Within GGA-PBEsol, cadmium incorporated on the silver sublattice ($\mathrm{Cd_{Ag}}$) (3-fold site) in monoclinic Ca$_2$RuAg$_3$O$_6$ [No. 12] (1 out of 9) (remark: not the ground state) is found to have a D(E) averaged from about 0.4 eV below to about 0.4 eV above E$_F$ of 0.221 states/eV per atom, a degree of spin polarisation around E$_F$ of -4.65 %, a total magnetization of the cell of 7.992 μ_B and a largest single-site spin moment (m$_{max}$) of 1.535 μ_B. Within PET-OMAD-S (machine-learned potential), a (010)-oriented surface of orthorhombic InGa$_4$As$_4$Sb [No. 44] (8.3 Å thin film) is found to have a γ$_{surf}$ of 0.57 J m-2. orthorhombic Zr$_3$MoN$_6$ [No. 36] was studied in HSE, where its calculated E$_{gap}$ equals 2.53 eV. hexagonal Ti$_4$AlC$_2$S [No. 187] was studied in GAM (remark: doubtful: it includes the strain energy of another functional's geometry), where its enthalpy of formation equals -0.53 eV atom⁻¹. tetragonal LaPtGe$_3$ [No. 107] was studied in GGA-PBEsol, where its mean atomic volume equals 19.9 Å^3/atom. The neutral silicon vacancy ($\mathrm{V_{Si}}$) (site 2 of 3) in tetragonal Ca$_2$CoPt$_3$Si$_4$ [No. 115] (30-atom supercell) was studied in r²SCAN, where its D(E) averaged from about 0.4 eV below to about 0.4 eV above E$_F$ equals 0.456 states/eV per atom, its degree of spin polarisation around E$_F$ equals 3.14 % and its largest single-site spin moment (m$_{max}$) equals 1.101 μ_B. Sulfur incorporated on the chlorine sublattice ($\mathrm{S_{Cl}}$) (2-fold site) in monoclinic TaOCl$_2$Br [No. 12] (1 out of 12) was studied in MACE-MPA-0+D3(BJ) (machine-learned potential), where its ΔE$_{sub}$ equals 1.21 eV. rhombohedral Ca$_2$LuSbO$_6$ [No. 148] was studied in GGA-PBEsol, where its bulk elastic modulus equals 142 GPa.